First-principles data

Calculations on a rearranged form of amorphous Si3N4 with NH2 and NH, after adsorbing 3.4 HF per nm² (1.16 nm² cell) with r2SCAN+rVV10 (remark: a rebuilt layer, which a real surface needn't reach; from a provisional projection; one patch of a glass that a learned potential made) yield a baseline mean ICOHP per surviving Si–N back bond, prior to modification, surface Si that goes on to bond 1 added F of -8.23 eV and a back-bond strength as mean ICOHP after modification, intact Si–N bonds of surface Si bonded to 1 added F of -8.34 eV.